First-principles data

| Crystal | Space group | System | Method | Remark | Log10 of the solubility in H atoms per host atom (100 °C) | Log10 of the solubility in H atoms per host atom (400 °C) | Log10 of the solubility in H atoms per host atom (800 °C) |
|---|---|---|---|---|---|---|---|
| tetragonal Ta₄N₅ | I4/m, no. 87 | interstitial H atom, in equilibrium with H₂ at 1 bar, compound phases excluded | RPBE on rescaled r2SCAN geometries | not checked against measurements | -23.6 | -14.8 | -10.7 |